{"formula": "bare NiAl (110) substrate", "case": "O atom (bonded to H and C) of intact adsorbed EtCOOH, θ = 1.08 nm⁻²", "xc": "r²SCAN on r²SCAN+rVV10 geometries", "Bader charge of O (ground state) [e]": -1.24, "Bader charge of O (with the core hole, counting its charge) [e]": -0.79, "adsorbate's gain of Bader electrons with the core hole (which overstates the charge transfer)": 0.70}
{"formula": "cubic AsGa", "sg": "F-43m", "case": "negative Frank partial dislocation, Burgers vector 1/3⟨111⟩, line along ⟨110⟩, fault plane (111), core structure: 5/7 ring, with every atom fourfold, dipole array with cores 17 Å apart", "xc": "HSE06 on r²SCAN geometries", "remark": "the same calculation in r2SCAN missed its lab check; the cell has little or no gap, so it may not be converged", "core energy above that of the lowest structure in r2SCAN (mean of the As and Ga cores) [eV/Å]": 0.224}